Computed values

r²SCAN+rVV10 gives the etch step (*O)3SiF + HF(g) + NH3(g) → (*O)2SiF2 + *OH + NH3(g) (HF breaking the Si-O back bond, with NH3 as the proton's relay) on amorphous SiO2 with a free OH density of 1.4 nm⁻² (at the Si that starts bonded to F at 1.58, O at 1.63, O at 1.63 and O at 1.65 Å, whose 1.65 Å bond breaks, 1.45 nm² cell) (remark: one patch of a glass that a learned potential made; one site of one small amorphous model; the surface is metastable, as it has a lower form) an energy of the highest occupied state of the initial slab, referenced to vacuum of -8.04 eV, a slab LUMO energy vs. vacuum before the reaction step of -2.21 eV, a slab HOMO energy vs. vacuum after reaction, with any gas-phase product removed of -7.85 eV and a slab LUMO energy vs. vacuum after reaction, with any gas-phase product removed of -2.01 eV.

r²SCAN+rVV10 gives the reaction N-GaMe2* + NH3 + NH3 → N-GaMe(NH2)* + CH4 + NH3 (co-reactant's ligand exchange; following N-H* + GaMe3 → N-GaMe2* + CH4; the grafted Ga is bonded to one N and one NH2 of the surface) on (10-10) surface of GaN with one NH2 group on each outermost gallium atom and one hydrogen atom on each outermost nitrogen atom (0.99 nm² cell) a slab HOMO energy vs. vacuum after reaction (any gas-phase product removed) of -5.04 eV, an energy of the slab's lowest unoccupied state relative to the vacuum level after reaction and removal of any gas-phase product of -2.54 eV and a change in outward dipole moment per cell from the pre-reaction to the post-reaction surface (any gaseous product removed) of 0.07 e Å.

r²SCAN+rVV10 gives the etch step (*Si)2(*SiCl)GeCl + HCl(g) → (*Si)(*SiCl)GeCl2 + *SiH (HCl breaking the Ge-Si back bond) on (2×1)-reconstructed Si0.5Ge0.5(100) surface with each dimer atom terminated by one chlorine atom (at the Ge that starts bonded to Cl at 2.16, Si at 2.40, Si at 2.41 and Si at 2.46 Å, whose 2.41 Å bond breaks, 1.22 nm² cell) (remark: its k-points omit Γ, so the gap may be too wide; one random arrangement of the alloy) an energy of the highest occupied state of the initial slab, referenced to vacuum of -6.30 eV and a slab LUMO energy vs. vacuum before the reaction step of -4.82 eV.

r²SCAN+rVV10 gives the reaction O-H* + Zr(NEtMe)4 → O-Zr(NEtMe)3* + HNEtMe (first ligand exchange) on amorphous InGaZnO4 with a surface OH density of 6.9 nm⁻² (1.16 nm² cell) (remark: one patch of a glass that a learned potential made; the path is probably at a poor site) a slab HOMO energy vs. vacuum after reaction (any gas-phase product removed) of -4.50 eV, an energy of the slab's lowest unoccupied state relative to the vacuum level after reaction and removal of any gas-phase product of -3.98 eV and a change in outward dipole moment per cell from the pre-reaction to the post-reaction surface (any gaseous product removed) of 0.00 e Å.